{"formula": "Ca2CdIn", "sg": "Fm-3m", "xc": "r2SCAN meta-GGA", "net magnetic moment [μB/atom]": 0.00}
{"formula": "orthorhombic Li-Cd-Ga compound LiCdGa", "sg": "No. 63", "xc": "r2SCAN meta-GGA", "net magnetic moment [μB/atom]": 0.00}
{"formula": "rock-salt LiCl", "sg": "Fm-3m", "xc": "r²SCAN+rVV10", "net magnetic moment [μB/atom]": 0.00}
{"formula": "orthorhombic zirconium cadmium carbide Zr₃CdC", "sg": "No. 63", "xc": "r²SCAN+rVV10", "net magnetic moment [μB/atom]": 0.00}
{"formula": "tetragonal Ti-Nb-Cu compound Ti₂Nb₈Cu", "sg": "No. 139", "xc": "r2SCAN meta-GGA", "net magnetic moment [μB/atom]": 0.00}
{"formula": "hexagonal gold aluminum silicide Au₂Al₆Si", "sg": "No. 189", "xc": "DFT (PBEsol)", "net magnetic moment [μB/atom]": 0.00}
{"formula": "Dy2O2Te", "sg": "C2/c", "xc": "HSE06 hybrid DFT", "remark": "4f moments left out", "net magnetic moment [μB/atom]": 0.00}
{"formula": "gamma′-Fe4N", "sg": "Pm-3m", "xc": "r2SCAN meta-GGA", "net magnetic moment [μB/atom]": 2.18, "measured": "saturation moment per atom 1.8 μB (γ', 0 K)"}
{"formula": "cubic Ca-Ir-Al compound Ca₃Ir₄Al₄", "sg": "No. 217", "xc": "r2SCAN meta-GGA", "net magnetic moment [μB/atom]": 0.00}
{"formula": "tetragonal ordered Ba₀.₅Ca₀.₅RhH₃", "sg": "No. 123", "xc": "r2SCAN meta-GGA", "net magnetic moment [μB/atom]": 0.00}
{"formula": "orthorhombic Li-Mg-In compound LiMg₂In₂", "sg": "No. 71", "xc": "r2SCAN meta-GGA", "net magnetic moment [μB/atom]": 0.00}
{"formula": "tetragonal rubidium gold oxide RbAuO", "sg": "No. 139", "xc": "HSE06 hybrid DFT", "net magnetic moment [μB/atom]": 0.00}
{"formula": "hexagonal potassium thallium germanide KTlGe", "sg": "No. 194", "xc": "r²SCAN+rVV10", "net magnetic moment [μB/atom]": 0.00}
{"formula": "LiMgZnGa", "sg": "F-43m", "xc": "DFT (PBE)", "net magnetic moment [μB/atom]": 0.00}
{"formula": "LiMgRh3Cd", "sg": "P-6", "xc": "DFT (PBE)", "net magnetic moment [μB/atom]": 0.00}
{"formula": "orthorhombic Sc-Zr-Ni compound ScZr₃Ni₂", "sg": "No. 63", "xc": "r2SCAN meta-GGA", "net magnetic moment [μB/atom]": 0.00}